Simulation summary

Within r²SCAN+rVV10, TiV2S7 (#11) is found to have a crystallographic density Dx of 3.23 g/cm3, a formation energy ΔEcp relative to the most competing phases of 97 meV/atom, an E_coh per atom of 4.64 eV atom⁻¹ and an electronic DOS g(EF) of 0.27 per eV per atom.

Within r2SCAN meta-GGA, SrZn2AsP (#62) is found to have a crystallographic density Dx of 5.12 g/cm3, a formation energy ΔEcp relative to the most competing phases of 39 meV/atom and an E_coh per atom of 2.99 eV atom⁻¹.

Li2CoSn5 (#24) was studied in r2SCAN meta-GGA, where its crystallographic density Dx equals 5.93 g/cm3, its E_coh per atom equals 3.03 eV atom⁻¹ and its electronic DOS g(EF) equals 0.283 per eV per atom.

Within r²SCAN+rVV10, Na4CdO3 (#119) is found to have a crystallographic density Dx of 3.64 g/cm3, a formation energy ΔEcp relative to the most competing phases of 97 meV/atom and an E_coh per atom of 3.09 eV atom⁻¹.

Within r2SCAN meta-GGA, PrPtSi (#194) is found to have a crystallographic density Dx of 9.23 g/cm3 and an electronic DOS g(EF) of 0.72 per eV per atom.

Within r2SCAN meta-GGA, SrZnSb3 (#11) (spin-restricted) is found to have a crystallographic density Dx of 5.54 g/cm3, an E_coh per atom of 2.66 eV atom⁻¹ and an electronic DOS g(EF) of 0.401 per eV per atom.

Mg17Ni8Al8SiO17 (#123) was studied in r2SCAN meta-GGA, where its crystallographic density Dx equals 4.47 g/cm3, its formation energy ΔEcp relative to the most competing phases equals 47 meV/atom, its E_coh per atom equals 5.05 eV atom⁻¹ and its electronic DOS g(EF) equals 0.13 per eV per atom.

WMo2N (R-3m) was studied in r2SCAN meta-GGA, where its crystallographic density Dx equals 12.30 g/cm3, its formation energy ΔEcp relative to the most competing phases equals 303 meV/atom, its E_coh per atom equals 5.98 eV atom⁻¹ and its electronic DOS g(EF) equals 0.77 per eV per atom.

Within r²SCAN+U, SrTiO2 (#166) is found to have a crystallographic density Dx of 5.21 g/cm3 and a formation energy ΔEcp relative to the most competing phases of 235 meV/atom.

Within r2SCAN meta-GGA, Pt2ZnAl (I4/mmm) is found to have a crystallographic density Dx of 14.11 g/cm3, a formation energy ΔEcp relative to the most competing phases of 27 meV/atom, an E_coh per atom of 4.96 eV atom⁻¹ and an electronic DOS g(EF) of 0.20 per eV per atom.

Within r2SCAN meta-GGA, Ga2MoO5 (C2/c) is found to have a crystallographic density Dx of 6.45 g/cm3, a formation energy ΔEcp relative to the most competing phases of 33 meV/atom, an E_coh per atom of 5.25 eV atom⁻¹ and an electronic DOS g(EF) of 0.07 per eV per atom.

Within r²SCAN+rVV10, Nb2S5 (#11) is found to have a crystallographic density Dx of 4.21 g/cm3.

Rh3V2O10 (#136) was studied in r²SCAN+rVV10, where its crystallographic density Dx equals 6.29 g/cm3, its E_coh per atom equals 5.41 eV atom⁻¹ and its electronic DOS g(EF) equals 0.371 per eV per atom.

BaSrAuN (#63) was studied in r²SCAN+rVV10, where its crystallographic density Dx equals 7.26 g/cm3, its formation energy ΔEcp relative to the most competing phases equals -11 meV/atom and its E_coh per atom equals 3.96 eV atom⁻¹.

Within r²SCAN+rVV10, BaGa4C5 (#63) is found to have a crystallographic density Dx of 5.05 g/cm3, a formation energy ΔEcp relative to the most competing phases of 307 meV/atom, an E_coh per atom of 5.25 eV atom⁻¹ and an electronic DOS g(EF) of 0.23 per eV per atom.

Fe3ScO6 (#15) was studied in r²SCAN+U, where its crystallographic density Dx equals 4.52 g/cm3 and its formation energy ΔEcp relative to the most competing phases equals 68 meV/atom.

IrWO6 (#148) was studied in r2SCAN meta-GGA, where its crystallographic density Dx equals 7.48 g/cm3, its E_coh per atom equals 5.42 eV atom⁻¹ and its electronic DOS g(EF) equals 0.133 per eV per atom.

La2CoNi9 (#71) was studied in r2SCAN meta-GGA, where its crystallographic density Dx equals 8.51 g/cm3, its formation energy ΔEcp relative to the most competing phases equals 19 meV/atom, its E_coh per atom equals 4.74 eV atom⁻¹ and its electronic DOS g(EF) equals 0.68 per eV per atom.

Within r²SCAN+rVV10, Hf2S5 (#11) is found to have a crystallographic density Dx of 5.72 g/cm3, a formation energy ΔEcp relative to the most competing phases of 5 meV/atom and an E_coh per atom of 5.67 eV atom⁻¹.

Within r2SCAN meta-GGA, Mn2PtN (#119) is found to have a crystallographic density Dx of 10.48 g/cm3, an E_coh per atom of 4.75 eV atom⁻¹ and an electronic DOS g(EF) of 0.531 per eV per atom.

La2Mg3N4 (#194) was studied in r2SCAN meta-GGA, where its crystallographic density Dx equals 4.90 g/cm3, its formation energy ΔEcp relative to the most competing phases equals 71 meV/atom and its E_coh per atom equals 4.69 eV atom⁻¹.

Within r²SCAN+rVV10, Sc3AsO6 (#2) is found to have a crystallographic density Dx of 4.20 g/cm3, a formation energy ΔEcp relative to the most competing phases of 13 meV/atom and an E_coh per atom of 6.53 eV atom⁻¹.

Within r2SCAN meta-GGA, BaSrY2S5 (#11) is found to have a crystallographic density Dx of 3.95 g/cm3, a formation energy ΔEcp relative to the most competing phases of 25 meV/atom and an E_coh per atom of 5.44 eV atom⁻¹.

Within r2SCAN meta-GGA, BaMoAgP3 (P1) (no spin) is found to have a crystallographic density Dx of 5.44 g/cm3, an E_coh per atom of 4.08 eV atom⁻¹ and an electronic DOS g(EF) of 0.361 per eV per atom.

Fe3Sb2 (#12) was studied in r²SCAN+rVV10, where its crystallographic density Dx equals 7.17 g/cm3, its formation energy ΔEcp relative to the most competing phases equals 58 meV/atom, its E_coh per atom equals 4.02 eV atom⁻¹ and its electronic DOS g(EF) equals 0.51 per eV per atom.

Within r2SCAN meta-GGA, MnHf2MoN2 (#51) is found to have a crystallographic density Dx of 11.68 g/cm3, a formation energy ΔEcp relative to the most competing phases of 96 meV/atom, an E_coh per atom of 6.40 eV atom⁻¹ and an electronic DOS g(EF) of 0.38 per eV per atom.

CoGa2VTe6 (#164) was studied in r²SCAN+rVV10, where its crystallographic density Dx equals 6.21 g/cm3, its formation energy ΔEcp relative to the most competing phases equals 58 meV/atom, its E_coh per atom equals 3.43 eV atom⁻¹ and its electronic DOS g(EF) equals 0.37 per eV per atom.

Na4Mg4Pb3 (#119) was studied in r2SCAN meta-GGA, where its crystallographic density Dx equals 4.72 g/cm3, its E_coh per atom equals 1.97 eV atom⁻¹ and its electronic DOS g(EF) equals 0.104 per eV per atom.

Mn4Al9 (#42) was studied in r2SCAN meta-GGA, where its crystallographic density Dx equals 4.04 g/cm3, its E_coh per atom equals 3.64 eV atom⁻¹ and its electronic DOS g(EF) equals 0.445 per eV per atom.

niobium oxide phosphate (#2) was studied in r2SCAN meta-GGA, where its crystallographic density Dx equals 3.68 g/cm3, its formation energy ΔEcp relative to the most competing phases equals 40 meV/atom and its E_coh per atom equals 6.07 eV atom⁻¹.

Cd4BeO5 (#36) was studied in r2SCAN meta-GGA, where its crystallographic density Dx equals 7.10 g/cm3, its formation energy ΔEcp relative to the most competing phases equals 56 meV/atom, its E_coh per atom equals 3.77 eV atom⁻¹ and its electronic DOS g(EF) equals 0.00 per eV per atom.

NbFeNiAs (#4) was studied in r²SCAN+rVV10, where its crystallographic density Dx equals 8.64 g/cm3, its formation energy ΔEcp relative to the most competing phases equals 188 meV/atom, its E_coh per atom equals 5.20 eV atom⁻¹ and its electronic DOS g(EF) equals 0.45 per eV per atom.